According to PBEsol on r2SCAN+rVV10 geometries, a free-standing (011) slab of polar orthorhombic (Pca21) HfO2 with 8 cation layers (polar axis: c, surface substitution: one O by 2 F, substitutions per face: 1, cell area: 37 Å²) (remark: not checked against measurements; includes the effect of the field from its faces' net charge; it may have no barrier to the lower form; rough, as the bare film leaves this phase; only metastable) has an energy change from the bare film (per O replaced by 2 F, taking up HF and giving off H2O, negative if favorable) of -1.889 eV.
According to r2SCAN on r2SCAN+rVV10 geometries, a free-standing (101) slab of polar orthorhombic (Pca21) ZrO2 with 8 cation layers (polar c axis, coverage of 3 H2O per 37 Å² on each face) (remark: the same calculation in r2SCAN+rVV10 missed its lab check; includes the effect of the field from its faces' net charge; it may have no barrier to the lower form; only metastable) has an energy change from the bare film (per H2O taken up, negative if favorable) of -1.435 eV.
At the LDA on r2SCAN+rVV10 geometries level, a free-standing (001) slab of polar orthorhombic (Pca21) Hf0.5Zr0.5O2 with 6 cation layers (polar axis c, Hf and Zr in alternate planes, with 1 × (O replaced by NH) on each face per 26 Å² cell, faces named by its polarization as cut) (remark: not checked against measurements; the film left that phase as it relaxed, and what it became depends on the search; rough, as the bare film leaves this phase) shows an energy change from the bare film (per O replaced by NH, taking up NH3 and giving off H2O, negative if favorable) of 0.791 eV.